Calculations on the (01-15) face of rhombohedral CsGeBr3 [R3m] with r2SCAN+rVV10 yield a specific surface energy of 0.21 J/m².
Calculations on monoclinic KSiC11NF6 [Pm] with r2SCAN+rVV10 yield a formation energy per atom of -1.29 eV atom⁻¹.
Calculations on Rb2BaI4 [I-42d] with r2SCAN yield a magnetic moment of 0.00 μB per atom.
Calculations on triclinic Ca2Bi2(PO4)3Cl [P1] with HSE06 yield a theoretical E_gap of 5.26 eV.